Calculated properties

Crystal, Case, Functional, Remark, Stable charge across the gap of Si [e]
O vacancy near the SiO2/Si(001) interface (model 3), "z = 0.4 Å into amorphous SiO2, with z = 0 at interface 1", HISS, one site in one model; shallow levels aren't counted, 0.00
O vacancy near the interface of HfO2 on SiO2 on Si(110), "0.3 Å into amorphous SiO2 from interface 2, the first SiO2/HfO2 interface, site bonded to 1 Hf + 1 Si", TASK, one site in one model; shallow levels aren't counted; includes a wider rearrangement of the stack, 2